First-principles data

Task: estimate the G0W0@ωB97X-D3(BJ)//ωB97X-D3(BJ) result for gaseous TaCl2Br (name: bromodichlorotantalum) (remark: not checked against measurements; a ground state's spin is unsure).
Answer: BE of occupied level 1 (levels counted from the highest, degeneracies grouped) 7.5 eV, BE of occupied level 2 (levels counted from the highest, degeneracies grouped) 8.7 eV, BE of occupied level 3 (levels counted from the highest, degeneracies grouped) 11.1 eV, BE of occupied level 4 (levels counted from the highest, degeneracies grouped) 11.6 eV, BE of occupied level 5 (levels counted from the highest, degeneracies grouped) 12.3 eV and BE of occupied level 6 (levels counted from the highest, degeneracies grouped) 12.7 eV

Task: estimate the G0W0@ωB97X-D3(BJ)//ωB97X-D3(BJ) result for gaseous Me2C=CH2 (name: isobutene).
Answer: BE of occupied level 1 (levels counted from the highest, degeneracies grouped) 9.5 eV, BE of occupied level 2 (levels counted from the highest, degeneracies grouped) 12.2 eV, BE of occupied level 3 (levels counted from the highest, degeneracies grouped) 13.1 eV, BE of occupied level 4 (levels counted from the highest, degeneracies grouped) 13.5 eV, BE of occupied level 5 (levels counted from the highest, degeneracies grouped) 13.9 eV and BE of occupied level 6 (levels counted from the highest, degeneracies grouped) 15.2 eV

Q: What does G0W0@ωB97X-D3(BJ)//ωB97X-D3(BJ) give for gaseous TeOBr (name: bromooxotellurium) (remark: not checked against measurements)?
A: The BE of occupied level 1 (levels counted from the highest, degeneracies grouped) is 9.0 eV, the BE of occupied level 2 (levels counted from the highest, degeneracies grouped) is 10.6 eV, the BE of occupied level 3 (levels counted from the highest, degeneracies grouped) is 10.7 eV, the BE of occupied level 4 (levels counted from the highest, degeneracies grouped) is 11.0 eV, the BE of occupied level 5 (levels counted from the highest, degeneracies grouped) is 11.2 eV and the BE of occupied level 6 (levels counted from the highest, degeneracies grouped) is 11.6 eV.

Task: estimate the G0W0@ωB97X-D3(BJ)//ωB97X-D3(BJ) result for gaseous SbH2Cl (name: chlorodihydridoantimony).
Answer: BE of occupied level 1 (levels counted from the highest, degeneracies grouped) 10.0 eV

Task: estimate the G0W0@ωB97X-D3(BJ)//ωB97X-D3(BJ) result for gaseous ZrCl2(NMe2)2 (name: dichlorobis(dimethylamido)zirconium) (remark: not checked against measurements).
Answer: BE of occupied level 1 (levels counted from the highest, degeneracies grouped) 8.9 eV, BE of occupied level 2 (levels counted from the highest, degeneracies grouped) 9.1 eV, BE of occupied level 3 (levels counted from the highest, degeneracies grouped) 11.1 eV, BE of occupied level 4 (levels counted from the highest, degeneracies grouped) 11.1 eV, BE of occupied level 5 (levels counted from the highest, degeneracies grouped) 11.4 eV and BE of occupied level 6 (levels counted from the highest, degeneracies grouped) 11.5 eV

Q: What does G0W0@ωB97X-D3(BJ)//ωB97X-D3(BJ) give for gaseous Ni(CO)3(NH3) (name: amminetricarbonylnickel) (remark: not checked against measurements)?
A: The BE of occupied level 1 (levels counted from the highest, degeneracies grouped) is 7.5 eV, the BE of occupied level 2 (levels counted from the highest, degeneracies grouped) is 8.4 eV, the BE of occupied level 3 (levels counted from the highest, degeneracies grouped) is 12.7 eV, the BE of occupied level 4 (levels counted from the highest, degeneracies grouped) is 14.2 eV, the BE of occupied level 5 (levels counted from the highest, degeneracies grouped) is 15.4 eV and the BE of occupied level 6 (levels counted from the highest, degeneracies grouped) is 15.8 eV.

Q: What does G0W0@ωB97X-D3(BJ)//ωB97X-D3(BJ) give for gaseous Ta(NtBu)F (name: (tert-butylimido)fluorotantalum) (remark: not checked against measurements; spin-contaminated)?
A: The BE of occupied level 1 (levels counted from the highest, degeneracies grouped) is 7.3 eV, the BE of occupied level 2 (levels counted from the highest, degeneracies grouped) is 9.9 eV, the BE of occupied level 3 (levels counted from the highest, degeneracies grouped) is 12.3 eV, the BE of occupied level 4 (levels counted from the highest, degeneracies grouped) is 12.6 eV, the BE of occupied level 5 (levels counted from the highest, degeneracies grouped) is 13.2 eV and the BE of occupied level 6 (levels counted from the highest, degeneracies grouped) is 14.0 eV.

Q: What does G0W0@ωB97X-D3(BJ)//ωB97X-D3(BJ) give for gaseous SbH3 (name: antimony trihydride)?
A: The BE of occupied level 1 (levels counted from the highest, degeneracies grouped) is 9.9 eV.